Computed values

Within r²SCAN+rVV10, BaLa$_2$Se$_4$ [I-42d] is found to have an E$_{form}$ of -2.4 eV per atom.
Ba$_4$Al$_3$Si$_5$ [P-6m2] was studied in r2SCAN meta-GGA, where its E$_{form}$ equals -0.5 eV per atom.